Simulation summary

r2SCAN ΔSCF on r2SCAN+rVV10 geometries run on hydroxylated monoclinic ZrO2(-111), with 4.5 bridging OH per nm², I atom (bonded to Zr of the surface; accepting 2 H bonds from O) of reacted HI (split into I (on Zr) and H (on O)), coverage 0.75 per nm² (remark: not checked against measurements; other products may be lower) finished: core-level I 3d5/2 binding-energy shift (relative to I bonded to H in gaseous HI) = -3.86 eV, initial-state part of the I 3d5/2 shift (relative to I bonded to H in gaseous HI) = -1.69 eV, final-state (screening) part of the I 3d5/2 shift (relative to I bonded to H in gaseous HI) = -2.17 eV
PBEsol ΔSCF on r2SCAN+rVV10 geometries run on dimerized Si(100) (2×1) fully covered by NH2/H pairs, one per dimer, with the NH2 groups in line along one side of the row, I atom (no bond to the surface; accepting 2 H bonds from N) of reacted SiH2I2 (split into H2ISi (on N) and I (with no bond to the surface)), coverage 0.85 per nm² (remark: not checked against measurements; other products may be lower) finished: core-level I 3d5/2 binding-energy shift (relative to I bonded to Si in gaseous SiH2I2) = -4.14 eV